First-principles data

Formula & Symmetry & Theory & Result & experimental value \\
\hline
K₄ZnP₂ & R3̄m & r²SCAN+rVV10 & static dielectric constant 7.6 & - \\
Ba₂La₂MgW₂O₁₂ & R3̄ & r2SCAN meta-GGA & net magnetic moment 0.00 μB per atom & - \\
SbTeI & C2/m & r²SCAN+rVV10 & density 5.84 g/cm³; energy above competing phases -27 meV/atom; cohesive energy 2.51 eV/atom & SbTeI (orthorhombic): density = 5.96 g/cm³ (X-ray density) \\
RbAlBr₄ & I4₁/a & r2SCAN meta-GGA & highest vibration at Γ, without the longitudinal shift 402 cm⁻¹; strongest Raman line between 120 and 400 cm⁻¹ 207 cm⁻¹; scattering efficiency of the strongest Raman line between 120 and 400 cm⁻¹ 97.8 10⁻⁹ per cm and steradian; scattering efficiency of all the Raman lines between 120 and 400 cm⁻¹, longitudinal ones aside 106.4 10⁻⁹ per cm and steradian; share of the strongest Raman line between 120 and 400 cm⁻¹ in the spectrum's area 45 % & - \\
SnI₂ & Pnma & r²SCAN+rVV10 & density-of-states mass of the electrons 1.258 mₑ; electron mass in the lightest direction 0.30 mₑ; electron mass in the heaviest direction 0.693 mₑ; electrons' distance to the next band at their edge 0.27 eV; density-of-states mass of the holes 1.774 mₑ; hole mass in the lightest direction 0.842 mₑ & - \\
CsZnInTe3 & Amm2 & r2SCAN meta-GGA & density 5.04 g/cm³; cohesive energy 2.67 eV/atom & - \\
Co₂B & I4/mcm & DFT-LDA & net magnetic moment 0.51 μB per atom & saturation moment per atom = 0.507 μB (printed per 3d atom) \\
BaCu₂Al & R3̄m & r2SCAN meta-GGA & share of sunlight that a flat surface absorbs 39 %; plasmonic quality −ε1/ε2 at 555 nm 0.97; reflectance at 555 nm 62 %; transmittance of daylight through a film 10 nm thick 50 %; contrast of the reflectance between polarisations at 555 nm 31 points; ratio of the second-greatest to the greatest of the three principal plasma energies 1 & - \\
Sc2HfSe4 & Cmmm & r²SCAN+rVV10 & share of sunlight that a flat surface absorbs 60 %; plasmonic quality −ε1/ε2 at 633 nm 0.00; reflectance at 633 nm 11 %; transmittance of daylight through a film 200 nm thick 8 %; contrast of the reflectance between polarisations at 633 nm 2 points & - \\
SrGa₄ & I4/mmm & r2SCAN meta-GGA & formation energy -0.48 eV per atom & - \\
BiCdAsBr₂ & P3m1 & rev-vdW-DF2 & volume 30.7 Å³ per atom & - \\
PtTe & R3̄m & r2SCAN meta-GGA & formation energy -0.24 eV per atom & - \\